Calculated properties

formula, case, method, remark, result
additional Bi atom in carbon-doped oxide (SiCOH) with one methyl per Si atom, "charge +2, Fermi level at mid-gap, mean over cells' lowest sites", HSE06 on r2SCAN geometries, not checked against measurements; the glass is a bond-switching model, solution energy relative to an isolated Bi atom 3.12 eV
transition state of the gas-phase reaction Hf(CH3O)3Cp + C6H5OH → Hf(OC6H5)(CH3O)2Cp + CH3OH, "singlet path; second reactant: a molecular model of a phenolic hydroxyl; surface modeled: an oxidised carbon mask, or a resist", ωB97X-D3(BJ), -, magnitude of the imaginary wavenumber 696 cm^-1; Hirshfeld charge of the first reactant fragment 0.07 e
gas-phase dissociative electron attachment e⁻ + Ta(NtBu)H → TaH + NtBu⁻, -, PBE0-D3(BJ)//ωB97X-D3(BJ), not checked against measurements; a ground state's spin is unsure; lacks the spin-orbit correction, 0 K thermochemical threshold energy 6.03 eV
Ta(NH3)F5* isomerization to Ta(NH2)(HF)F4* on ε-TaN(10-11) (N termination), -, RPBE//rev-vdW-DF2, "the barrier may be far too high, as the path may not begin at the reactant's lowest pose; only an estimate, as no saddle converged", "forward barrier Ea,fwd, referenced to the adsorbed reactant 2.52 eV"